compound	symmetry	case	method	remark	result
InGa5Se6	Cm	-	LDA	-	directionally averaged hole effective mass (harmonic mean) 0.340 m_0; enthalpy of mixing ΔH_mix from the C2/m end members GaSe and InSe -0.039 meV atom⁻¹
Cd2Hg3SSeTe3	Cm	-	HISS	-	directionally averaged hole effective mass (harmonic mean) 0.155 m_0; enthalpy of mixing ΔH_mix from the Cm end members Cd5SSeTe3 and Hg5SSeTe3 -5.855 meV atom⁻¹
Rb3AgI4	Cmmm	-	PBEsol	doubtful	directionally averaged hole effective mass (harmonic mean) 3.334 m_0
TeSeO6	R32	2/2 SL	r2SCAN	-	directionally averaged hole effective mass (harmonic mean) 2.331 m_0